Task: estimate the HSE result for Ca2HgO3 (R-3m, No. 166).
Answer: calculated band gap 3.6 eV

Task: estimate the HSE result for Nb2TaV3 (R-3m).
Answer: calculated band gap 0.0 eV

Q: What does evGW@r2SCAN give for KBrCl2 (P6_3/mmc, No. 194)?
A: The calculated band gap is 6.7 eV.

Q: What does WC give for BCT-ZnO (uniaxial strain ∥ [001]: +2.4%)?
A: The calculated band gap is 0.8 eV.
Experimentally, unstrained ZnO (phase not stated) has a band gap of 3.2 eV (near room temperature).

Q: What does HISS give for Fr2CdH4 (I4/mmm, No. 139) (shear strain of +3.6% between the [001] and [110] directions)?
A: The calculated band gap is 2.6 eV.

Q: What does evGW@r2SCAN give for Ag2PbGeCl6 (R3, No. 146)?
A: The calculated band gap is 5.7 eV.

Task: estimate the HSE result for zinc-blende HgSe (-2% (110) biaxial strain).
Answer: calculated band gap 0.0 eV
In the lab, unstrained HgSe (F-43m) shows a band gap of 0.0 eV (zero-gap material).

Task: estimate the HSE result for In3Al3P5Bi (Cm, No. 8).
Answer: calculated band gap 1.1 eV